Computed values

We ran r2SCAN+rVV10 on Nb2K3S11 [No. 15] and found that its electron mass (at 17° from c) is 5.0 m_e, its electron mass (along b) is 5.5 m_e and its electron mass (at 17° from the normal to the bc plane) is 10 m_e. We ran r²SCAN on Ra3Li4P4 [No. 71] and found that its electron mass (along b) is 0.25 m_e, its electron mass (along a) is 0.53 m_e and its electron mass (along c) is 36 m_e. When P4O7 [No. 14] is calculated with r2SCAN+rVV10, the electron mass (along b) is 1.1 m_e, the electron mass (at 7° from the normal to the bc plane) is 2.1 m_e and the electron mass (at 7° from c) is 4.4 m_e. We ran r²SCAN on AmY2F8 [No. 12] and found that its electron mass (at 4° from the normal to the ab plane) is 0.59 m_e, its electron mass (at 4° from a) is 0.65 m_e and its electron mass (along b) is 0.68 m_e. We ran r²SCAN on V2SnPbO8 [No. 12] and found that its electron mass (along b) is 1.5 m_e, its electron mass (along a) is 3.1 m_e and its electron mass (along c) is 32 m_e. We ran r2SCAN+U on Ba2NiB2O6 [No. 12] and found that its electron mass (at 12° from the normal to the bc plane) is 2.8 m_e, its electron mass (at 12° from c) is 5.9 m_e and its electron mass (along b) is 6.4 m_e. We ran r2SCAN+rVV10 on LuFrPo2 [No. 166] and found that its electron mass (in the ab plane) is 0.36 m_e and its electron mass (along c) is 0.40 m_e. When SnCdRb2Se4 [No. 121] is calculated with r2SCAN+rVV10, the electron mass (in the ab plane) is 0.42 m_e and the electron mass (along c) is 0.23 m_e. We ran r2SCAN+rVV10 on In5Se5Cl [No. 11] and found that its electron mass (along b) is 0.30 m_e, its electron mass (at 19° from the normal to the ab plane) is 0.53 m_e and its electron mass (at 19° from a) is 0.76 m_e. We ran r²SCAN on TiLaSbO6 [No. 163] and found that its electron mass (in the ab plane) is 1.1 m_e. We ran r²SCAN on YOS [No. 64] and found that its electron mass (along c) is 0.38 m_e, its electron mass (along b) is 0.38 m_e and its electron mass (along a) is 25 m_e. When ordered Ba0.5Sr0.5Cu2V2O8 [No. 122] is calculated with r²SCAN, the electron mass (in the ab plane) is 40 m_e and the electron mass (along c) is 13 m_e. We ran r2SCAN+U on KCdCrF6 [P-31c] and found that its electron mass (in the ab plane) is 1.6 m_e and its electron mass (along c) is 2.1 m_e. When MgNaKCl4 [No. 11] is calculated with r2SCAN+rVV10, the electron mass (at 3° from c) is 0.43 m_e, the electron mass (at 3° from the normal to the bc plane) is 0.44 m_e and the electron mass (along b) is 0.45 m_e. We ran r²SCAN on Y3Re2O10 [C2/m] and found that its electron mass (along b) is 4.0 m_e, its electron mass (at 10° from the normal to the bc plane) is 4.7 m_e and its electron mass (at 10° from c) is 14 m_e. We ran r2SCAN+rVV10 on ordered Rb0.5Li0.5SrBr3 [No. 146] and found that its electron mass (in the ab plane) is 0.38 m_e and its electron mass (along c) is 0.40 m_e. We ran r2SCAN+rVV10 on C16H18O3 [No. 4] and found that its electron mass (at 25° from [101]) is 1.3 m_e and its electron mass (along b) is 1.7 m_e. When NbNd2KO6 [No. 12] is calculated with r²SCAN, the electron mass (along b) is 1.1 m_e, the electron mass (at 3° from [10−1]) is 1.6 m_e and the electron mass (at 24° from [101]) is 5.2 m_e. We ran r2SCAN+rVV10 on AlGeTe3 [No. 162] and found that its electron mass (in the ab plane) is 0.33 m_e and its electron mass (along c) is 0.57 m_e. When VTaSe3 [No. 12] is calculated with r2SCAN+rVV10, the electron mass (at 15° from a) is 0.64 m_e, the electron mass (along b) is 1.4 m_e and the electron mass (at 15° from the normal to the ab plane) is 2.9 m_e. We ran r2SCAN+rVV10 on C5H7BrO2Pd [No. 2] and found that its electron mass (at 3° from [110]) is 0.85 m_e, its electron mass (at 3° from [1−11]) is 17 m_e and its electron mass (at 30° from [1−1−1]) is 26 m_e. We ran r²SCAN on VPbTeO6 [No. 163] and found that its electron mass (in the ab plane) is 5.8 m_e and its electron mass (along c) is 5.0 m_e. We ran r2SCAN+U on MnLaF5 [No. 15] and found that its electron mass (along c) is 20 m_e. We ran r2SCAN+rVV10 on AuPS2 [No. 8] and found that its electron mass (along b) is 0.22 m_e, its electron mass (at 26° from [10−1]) is 0.38 m_e and its electron mass (at 24° from [101]) is 3.1 m_e.